gas-phase dissociative ionization e⁻ + nBu → CH3CH2CH2CH⁺ (rearranged) + H + 2 e⁻, parent molecule: butyl radical by PBE0-D3(BJ)//ωB97X-D3(BJ) (remark: not checked against measurements) -> reaction threshold energy from thermochemistry at 0 K 10.71 eV
gas-phase dissociative ionization e⁻ + SnMe2(NH2)2 → SnMe2(NH2) + NH2⁺ + 2 e⁻ by CCSD(T)//ωB97X-D3(BJ) (remark: not checked against measurements) -> reaction threshold energy from thermochemistry at 0 K 14.40 eV
gas-phase dissociative ionization e⁻ + Zr(OtBu) → Zr + OtBu⁺ (rearranged) + 2 e⁻ by PBE0-D3(BJ)//ωB97X-D3(BJ) (remark: not checked against measurements; an atom's spin-orbit lowering may be too small) -> reaction threshold energy from thermochemistry at 0 K 10.77 eV
gas-phase dissociative electron attachment e⁻ + RhMe(CO)2 → Rh(CO)2⁻ + CH3 by r2SCAN-D4//ωB97X-D3(BJ) (remark: not checked against measurements) -> reaction threshold energy from thermochemistry at 0 K -0.03 eV